Within r²SCAN0, tetragonal ordered Mg0.5Zn0.5Te (P-4m2, No. 115) is found to have a theoretical direct band gap of 3.501 eV.
Ba2TiPbO6 (Fm-3m) was studied in HSE06 hybrid DFT, where its theoretical direct band gap equals 2.972 eV.
tetragonal SnF2 (P4_12_12, No. 92) (+2% biaxial strain parallel to (110), zero out-of-plane strain) was studied in rev-vdW-DF2, where its theoretical direct band gap equals 3.783 eV.
Within HSE06@PBE, defect chalcopyrite Ga2HgSe4 ([001] axis strained uniaxially by -1.5%) is found to have a theoretical direct band gap of 1.805 eV. As measured, unstrained Ga2HgSe4 (thiogallate, I-4) has a smallest direct gap of 1.95 eV (300 K, optical).